Computed values

## NaCu5As2S8 (Pm, #6), (1 1 0) face
r2SCAN meta-GGA results
surface energy σ: 0.2 J m⁻²

## TiSi2O6 (C2)
HSE06 hybrid DFT results
calculated minimum direct band gap: 6.19 eV